Simulation summary

HSE run on tetragonal WCd7Zn8Sn16Sb32 (P-4, #81) finished: calculated band gap = 0.4 eV
r2SCAN+rVV10 run on monoclinic Cu2HgSnTe2S2 (C2, #5) finished: formation energy E_f of the most favorable swap defect between two different elements = 0.17 eV
the study of doping limits (r2SCAN, against HSE06's band edges) run on tetragonal LaBi2O4I (P4/mmm, #123) finished: n-type Fermi-level pinning position below the conduction band edge = -0.03 eV, E_pin(p-type) − E_VBM = 0.54 eV
r²SCAN run on NiCu3Al6 (P3m1), (11-20) surface, slab: large finished: energy of hydrogen adsorption with the regularized-restored SCAN (r²SCAN) functional = -0.317 eV
DD-r2SCANH with spin-orbit coupling run on rhombohedral BaZr(BO3)2 (barium zirconium borate) (R-3c, #167) finished: DD-r²SCANH direct–fundamental gap difference Eg,dir − Eg = 0.00 eV
r2SCAN+U run on monoclinic Ba5Co5O14 (C2, #5) (remark: the magnetic order is undecided) finished: net magnetic moment μ = 0.4 Bohr magnetons per atom
r²SCAN run on orthorhombic La4Ga3Ge (Pmm2, #25) finished: volumetric mass density = 6.24 g/cc, energy above the convex hull of competing phases = 15 meV atom⁻¹, cohesive energy per atom = 4.29 eV per atom, density of states at the Fermi energy = 0.62 per eV per atom
r²SCAN run on hexagonal ZnTi4N3(10-12) surface (P6_3/mmc, #194) finished: electron work function = 3.3 eV
r²SCAN run on A15 Nb3Al (Pm-3n), (100) surface finished: surface formation energy = 2.2 J m-2
r²SCAN run on triclinic FeAl24B7N32 (P1, #1) finished: E_form = -1.3 eV per atom
HSE06+D3 run on MgSnAsP (I212121) finished: E_form = -0.4 eV per atom
HSE run on monoclinic Cu2SiSe3 (Cc, #9) finished: calculated band gap = 1.5 eV
QSGW with the vertex run on MgInAlTe4 (I-4) finished: vertex-corrected QSGW band gap = 2.82 eV, vertex-corrected QSGW direct band gap = 2.93 eV
r²SCAN run on cubic Sc4Pd3In(110) surface (Im-3m, #229) finished: surface formation energy = 1.1 J m-2
r²SCAN run on cubic Ca4Al6O13 (tetracalcium trialuminate) (I-43m, #217), (111) facet (remark: may be polar) finished: surface formation energy = 1.6 J m-2
r2SCAN+rVV10 run on monoclinic Bi4As3S (Pm, #6) finished: E_form = -0.1 eV per atom